DFT results

We ran HSE06 on Hg3Zn3Se4Te2 (space group Cm) (-1.6% biaxial strain in the (100) plane) and found that its calculated band gap is 0.78 eV.